DFT results

* monolayer of MoS2, with one top S in 16 missing, recoil ejection of Mo from the surface, 1.40 nm² slab at 0 K, Mo launched along the outward normal from 1.55 Å below the top atom, 6 bonds to substrate S: r²SCAN molecular dynamics (remark: not checked against measurements) estimated residual outward kinetic energy of Mo after escape, for a recoil energy of 22.94 eV 0.36 eV, estimated residual outward kinetic energy of Mo after escape, for a recoil energy of 24.2 eV 1.71 eV